DFT results

tetragonal F2Fe2OSe2Sr2 (I4/mmm), ferromagnetic (101) planes stacked antiferromagnetically | DFT (LDA) (remark: doubtful: it includes the strain energy of another functional's geometry) | energy relative to the ferromagnetically initialized state: 38.52 meV per Fe atom
monoclinic Cd3Y4Fe2 intermetallic (P2/m), nonmagnetic calculation | vdW-DF-cx (remark: doubtful: it includes the strain energy of another functional's geometry) | energy relative to the ferromagnetically initialized state: 74.73 meV per Fe atom
monoclinic CFe2Sc2Sn2 (C2/m), nonmagnetic calculation | DFT (LDA) (remark: doubtful: it includes the strain energy of another functional's geometry) | energy relative to the ferromagnetically initialized state: -288.5 meV per Fe atom
tetragonal ZrTa2Fe3 intermetallic (P4/mmm), nonmagnetic calculation | DFT (LDA) (remark: doubtful: it includes the strain energy of another functional's geometry) | energy relative to the ferromagnetically initialized state: 2.02 meV per Fe atom